Simulation summary

formula  symmetry  method  calculated excess of the least direct gap over the band gap by G0W0, before the exciton [eV]
La2O2Te (lanthanum oxytelluride)  I4/mmm  G₀W₀@r2SCAN  0.59
SrWN3  P21/c  G₀W₀@r2SCAN  0.15
K2Mg2Si2O7  P-31m  G₀W₀@r2SCAN  0.00
calcium metagermanate wollastonite  -  G₀W₀@r2SCAN  0.15
AlTaO4 (aluminum tantalate)  Pbcn  G₀W₀@r2SCAN  0.14
BaGa2GeSe6 (BGGSe)  P1  G₀W₀@r2SCAN  0.00
CdBeO2  I-42d  G₀W₀@r2SCAN  0.11
LiTaO2  P63/mmc  G₀W₀@r2SCAN  0.00
BaAl2GeS6  P1  G₀W₀@r2SCAN  0.10
Lu2Sn2O7 (lutetium stannate)  Fd-3m  G₀W₀@r2SCAN  0.00
Ba2SrThTe7  Imm2  G₀W₀@r2SCAN  0.00
ordered Mg0.5Zn0.5S  P-4m2  G₀W₀@r2SCAN  0.00